Q: What does HSE06 on r2SCAN+rVV10 geometries give for Ca/Hf co-substituted wurtzite GaN with cation-site fractions of 12.5% Ca and 12.5% Hf (stress-free, one quasi-random Ga36Ca6Hf6N48 cell, uniform polarization reversal through the layered hexagonal structure) (remark: not checked against measurements)?
A: The ΔEsw (switching barrier) is 285.7 meV per formula unit.

Task: estimate the DFT (PBEsol) result for polar orthorhombic (Pca2_1) ZrO2, Ce on 6.25% of cation sites, dopants filling adjacent cation planes in turn, planes normal to the polar phase's c axis (stress-free, Zr30Ce2O64 cell, uniform polarization reversal with oxygen crossing the cation planes, through Pbcm) (remark: not checked against measurements).
Answer: ΔEsw (switching barrier) 132.7 meV per formula unit, relative energy of the reversed state (initial state = 0, dopants not redistributed) -0.1 meV per formula unit and ½ΔP on switching, c-axis component 68.3 μC cm⁻²

Task: estimate the DFT (PBEsol) result for polar orthorhombic (Pca21) HfO2 with Sc on 12.5% of the cation sites and compensating vacancies on 3.12% of the O sites (stress-free, one quasi-random Hf28Sc4O62 cell, uniform polarization reversal with the polar and spacer layers swapping roles) (remark: not checked against measurements).
Answer: ΔEsw (switching barrier) 58.9 meV per formula unit, relative energy of the reversed state (initial state = 0, dopants not redistributed) 28.7 meV per formula unit and ½ΔP on switching, c-axis component 45.4 μC cm⁻²

Task: estimate the HSE06 on r2SCAN+rVV10 geometries result for wurtzite AlN containing 16.7 at.% lanthanum relative to total cations ((0001) film at 0% biaxial strain, one quasi-random Al40La8N48 cell, lowest unconstrained path found for polarization reversal in 48 formula units) (remark: not checked against measurements).
Answer: ΔEsw (switching barrier) 40.4 meV per formula unit

Q: What does DFT (PBEsol) give for polar orthorhombic (Pca21) HfO2 with Ce on 6.25% of the cation sites ((111) film at -2% biaxial strain, one quasi-random Hf30Ce2O64 cell, uniform polarization reversal with oxygen crossing the cation planes, through Pbcm) (remark: not checked against measurements)?
A: The ΔEsw (switching barrier) is 147.0 meV per formula unit, the relative energy of the reversed state (initial state = 0, dopants not redistributed) is 5.7 meV per formula unit and the ½ΔP on switching, c-axis component is 67.7 μC cm⁻².

Task: estimate the HSE06 on r2SCAN+rVV10 geometries result for polar orthorhombic (Pca21) Hf0.5Zr0.5O2 with Mg on 3.12% of the cation sites and compensating vacancies on 1.56% of the O sites ((001) film at +2% biaxial strain, one quasi-random Zr16Hf15MgO63 cell, lowest unconstrained path found for polarization reversal in 32 formula units) (remark: not checked against measurements; the path passes a structure below both polar states; its saddle is one of uniform reversal).
Answer: ΔEsw (switching barrier) 10.3 meV per formula unit

Q: What does r2SCAN meta-GGA give for Hf-doped wurtzite GaN with Hf on 12.5% of cation sites and charge-compensating vacancies on 4.17% of cation sites (stress-free, one quasi-random Ga40Hf6N48 cell, uniform polarization reversal through the layered hexagonal structure) (remark: not checked against measurements)?
A: The ΔEsw (switching barrier) is 315.1 meV per formula unit, the relative energy of the reversed state (initial state = 0, dopants not redistributed) is -0.8 meV per formula unit and the ½ΔP on switching, c-axis component is 121.1 μC cm⁻².

Task: estimate the HSE06 on r2SCAN+rVV10 geometries result for HfO2 (Pca2₁) doped with Si at 6.25% of the cation sublattice ((111) film at -1% biaxial strain, one quasi-random Hf30Si2O64 cell, uniform polarization reversal with oxygen crossing the cation planes, through Pbcm) (remark: not checked against measurements).
Answer: ΔEsw (switching barrier) 211.0 meV per formula unit

Task: estimate the r2SCAN+rVV10 result for Pca2_1 HfO2:Ta with 12.5% Ta and 3.12% charge-compensating vacancies, both on the cation sublattice (stress-free, one quasi-random Hf27Ta4O64 cell, uniform polarization reversal with oxygen crossing the cation planes, through Pbcm) (remark: not checked against measurements).
Answer: ΔEsw (switching barrier) 162.3 meV per formula unit, relative energy of the reversed state (initial state = 0, dopants not redistributed) -2.9 meV per formula unit and ½ΔP on switching, c-axis component 67.8 μC cm⁻²

Task: estimate the r2SCAN+rVV10 result for HfO2 (Pca2₁) doped with Ti at 6.25% of the cation sublattice ((111) film at 0% biaxial strain, one quasi-random Hf30Ti2O64 cell, uniform polarization reversal through the tetragonal structure) (remark: not checked against measurements; the tetragonal structure is distorted).
Answer: ΔEsw (switching barrier) 79.1 meV per formula unit, relative energy of the reversed state (initial state = 0, dopants not redistributed) 2.0 meV per formula unit, ½ΔP on switching, c-axis component 54.1 μC cm⁻² and out-of-plane spontaneous polarisation 31.6 μC cm⁻²

Q: What does HSE06 on r2SCAN+rVV10 geometries give for Pca2₁ ZrO2 with 6.25% Gd on cation sites and 3.12% F on anion sites (stress-free, one quasi-random Zr30Gd2O62F2 cell, uniform polarization reversal through the tetragonal structure) (remark: not checked against measurements)?
A: The ΔEsw (switching barrier) is 37.2 meV per formula unit.

Q: What does HSE06 on r2SCAN+rVV10 geometries give for wurtzite GaN with Mg on 4.17% of the cation sites and Hf on 4.17% of the cation sites (stress-free, one quasi-random Ga44Mg2Hf2N48 cell, lowest unconstrained path found for polarization reversal in 48 formula units) (remark: not checked against measurements)?
A: The ΔEsw (switching barrier) is 104.7 meV per formula unit.

Q: What does r2SCAN+rVV10 give for the noncentrosymmetric orthorhombic Pca2₁ polymorph of HfO2 ((101) film at +2% biaxial strain, lowest unconstrained path found for polarization reversal in 32 formula units) (remark: not checked against measurements)?
A: The ΔEsw (switching barrier) is 54.4 meV per formula unit.

Q: What does HSE06 on r2SCAN+rVV10 geometries give for wurtzite GaN with Sr on 25% of the cation sites and Sn on 25% of the cation sites (stress-free, one quasi-random Ga24Sr12Sn12N48 cell, uniform polarization reversal through the layered hexagonal structure) (remark: not checked against measurements; a structure has almost no gap, so the k-mesh may be too coarse; an electronic state is unsure)?
A: The ΔEsw (switching barrier) is 289.4 meV per formula unit.

Q: What does HSE06 on r2SCAN+rVV10 geometries give for wurtzite Al0.75Sc0.25N with La on 16.7% of the cation sites ((0001) film at 0% biaxial strain, one quasi-random Al28Sc12La8N48 cell, uniform polarization reversal through the layered hexagonal structure) (remark: not checked against measurements)?
A: The ΔEsw (switching barrier) is 306.7 meV per formula unit.

Task: estimate the HSE06 on r2SCAN+rVV10 geometries result for polar orthorhombic (Pca21) HfO2 with Al on 12.5% of the cation sites and compensating vacancies on 3.12% of the O sites, with the dopants filling adjacent cation planes in turn, normal to the polar phase's b axis (stress-free, Hf28Al4O62 cell, uniform polarization reversal with oxygen crossing the cation planes, through Pbcm) (remark: not checked against measurements).
Answer: ΔEsw (switching barrier) 210.2 meV per formula unit